Calculated properties

Task: estimate the r2SCAN+rVV10 result for Tl2H2TeSe (P-1) (remark: doubtful: it includes the strain energy of another functional's geometry).
Answer: ΔE_mix vs. P-1 TlHSe and P-1 TlHTe 4.453 meV/atom